Computed values

AgCuCs4As2 (C2/m, #12) by r2SCAN+rVV10 -> nearest neighbours (Cu–As) 2.32 Å, nearest neighbours (Ag–As) 2.52 Å, nearest neighbours (Cs–Ag) 3.66 Å
Ag2GeF7 (C2/c, #15) by r2SCAN -> nearest neighbours (Ge–F) 1.79 Å, nearest neighbours (Ag–F) 2.07 Å
InPd3Sr2 (R-3m, #166) by r2SCAN -> nearest neighbours (Pd–In) 2.77 Å, nearest neighbours (Sr–Pd) 3.20 Å
V4C2SbS (P-6m2, #187) by r2SCAN -> nearest neighbours (V–C) 2.04 Å, nearest neighbours (V–S) 2.44 Å, nearest neighbours (V–Sb) 2.84 Å